the reaction RhCp(CO)2* + O* → RhCp(CO)* + CO2* on Rh(111) precovered with 10.2 O per nm², 1.57 nm² cell by rev-vdW-DF2 -> transition-state Rh–C bond length for the bond being broken 2.12 Å, r(C···O) of the newly forming bond in the transition structure 1.93 Å, magnitude of the imaginary frequency at the transition state in the rigid-slab approximation 304 cm-1, transition-state net Bader charge of the adsorbate -0.25 e, ZPE correction to Ea,fwd -0.03 eV